Computed values

## GaAgPH (space group P3m1)
AFQMC results
E_coh: 2.821 eV/atom

## Ca2SrSb2 (space group P-3m1)
AFQMC results
E_coh: 3.351 eV/atom

## KNaO (space group P4/nmm)
AFQMC results
E_coh: 2.846 eV/atom

## Ca2TeF2 (space group Fmmm)
AFQMC results
E_coh: 4.815 eV/atom

## BiLiSr (space group P-6m2)
AFQMC results
E_coh: 2.844 eV/atom

## ordered Sr0.5Ca0.5O2 (space group C2)
AFQMC results
E_coh: 4.533 eV/atom

## MgGa2GeN4 (space group Pmm2)
AFQMC results
E_coh: 4.482 eV/atom

## GaPOSeS2 (space group P1)
AFQMC results
E_coh: 3.833 eV/atom

## LiH3SO (space group C2/m)
AFQMC results
E_coh: 3.286 eV/atom

## Cu2CaSe2 (space group P-3m1)
AFQMC results
E_coh: 3.781 eV/atom

## LiAgS (space group Pmn21)
AFQMC results
E_coh: 3.324 eV/atom

## SbS2 (space group C2/m)
AFQMC results
E_coh: 3.182 eV/atom

## LiNaRbH3 (space group Imm2)
AFQMC results
E_coh: 2.093 eV/atom

## TlRbSe (space group R3m)
AFQMC results
E_coh: 2.736 eV/atom

## ordered LiMg0.5Zn0.5H3 (space group R3)
AFQMC results
E_coh: 2.247 eV/atom

## ordered Al0.75In0.25P0.75As0.25 (space group Pmm2)
AFQMC results
E_coh: 3.984 eV/atom

## AgHSe (space group Aem2)
AFQMC results
E_coh: 2.650 eV/atom

## wurtzite AlSb
AFQMC results
E_coh: 3.490 eV/atom
measured: AlSb (F-43m): cohesive energy = 3.6 eV per atom

## ZnKNaS2 (space group P3m1)
AFQMC results
E_coh: 2.664 eV/atom

## KSbS2 (space group P-3m1)
AFQMC results
E_coh: 3.172 eV/atom

## AlAgO2 (space group I-42d)
AFQMC results
E_coh: 5.117 eV/atom

## Al2PAsO8 (space group Cmmm)
AFQMC results
E_coh: 5.374 eV/atom

## BeNaAs (space group P-6m2)
AFQMC results
E_coh: 3.019 eV/atom

## NaO2Cl (space group C2/c)
AFQMC results
E_coh: 2.688 eV/atom

## ordered Ga0.5Al0.5BAs2 (space group Cm)
AFQMC results
E_coh: 3.981 eV/atom

## BiSe2 (space group P-1)
AFQMC results
E_coh: 2.884 eV/atom

## CaHOBr (space group P63mc)
AFQMC results
E_coh: 4.273 eV/atom

## GeSi5 (space group I-4m2)
AFQMC results
E_coh: 4.638 eV/atom

## zinc-blende GaP (space group F-43m)
AFQMC results
E_coh: 3.765 eV/atom
measured: cohesive energy = 3.56 eV per atom (bulk 3D crystal)

## Na2SiN2 (space group C2/m)
AFQMC results
E_coh: 3.549 eV/atom

## ordered In0.25Al0.75P0.75Sb0.25 (space group P3m1)
AFQMC results
E_coh: 3.831 eV/atom

## ordered Mg0.5Hg0.5Se (space group R-3m)
AFQMC results
E_coh: 2.636 eV/atom